First-principles data

Compound & System & Method & Remark & s-projected atomic spin population (PAW sphere) [electrons] & n$_{p}$↑ − n$_{p}$↓ within the atomic PAW sphere [electrons] & d-orbital spin population in the atom's PAW sphere [electrons] \\
\hline
amorphous In-Ga-Zn oxide (In:Ga:Zn = 4:2:3) & In atom (neighbours O at 2.05, 2.12, 2.12, 2.15, 2.19 and 2.61 Å; nearest metal Zn at 3.12 Å; 4.78 Å from the defect) at an O vacancy (charge +1; the missing O was bonded to 2 In and 1 Zn; nearest metals In at 2.0 Å, Zn at 2.1 Å, In at 2.2 Å, Ga at 3.5 Å and In at 3.5 Å) & LAK on r2SCAN geometries & a learned potential made the glass; it may ionize in a larger cell; this form is never the stable one in HSE06 & 0.003 & 0.001 & 0.000 \\